Computed values

gaseous SeMe2, name: dimethylselenium / binary-encounter-Bethe (BEB) theory on Hartree-Fock orbitals with an ωB97M-V threshold (remark: not checked against measurements) / total EI cross section (10 eV) 0.512 Å² / total EI cross section (12 eV) 1.15 Å² / total EI cross section (15 eV) 2.34 Å² / total EI cross section (20 eV) 4.67 Å² / total EI cross section (30 eV) 7.83 Å² / total EI cross section (50 eV) 10.1 Å²
SiHCl$_3$/Ir(111), clean surface, coverage 0.98 per nm², reacted: split into SiCl2 (on Ir), H (on Ir) and Cl (on Ir), 1 Si-H and 1 Si-Cl bonds opened / r2SCAN+rVV10 (remark: this method missed its lab check; other products may be lower) / reaction energy for chemisorption from the gas, with reaction at the surface (negative = exothermic) -2.79 eV